DFT results

formula; system; functional; remark; result
decomposition of adsorbed star-like C4 to adsorbed CCC and an adsorbed C atom over Si-terminated NbSi₂(101̄2); star-C4: three bare carbon atoms around a fourth; harmonic transition-state theory on rev-vdW-DF2; "this method missed its lab check on barriers; the surface itself rearranges"; "log10 of the forward rate coefficient in s⁻¹ at 200 °C 4.1; log10 of the forward rate coefficient in s⁻¹ at 300 °C 5.8; log10 of the forward rate coefficient in s⁻¹ at 400 °C 6.9"
reaction Al(CH3CH(CH2)CH3)* + H* → Al* + CH3CH(CH3)CH3* on Al-terminated Al3Ta(110); -; harmonic transition-state theory on optB88-vdW//rev-vdW-DF2; "the same calculation in rev-vdW-DF2 missed its lab check on barriers; a lower minimum lies just before the saddle"; "log10 of the forward rate constant in site⁻¹ s⁻¹ at 200 °C and unit coverages -1.5; log10 of the forward rate constant in site⁻¹ s⁻¹ at 300 °C and unit coverages 1.1; log10 of the forward rate constant in site⁻¹ s⁻¹ at 400 °C and unit coverages 2.8"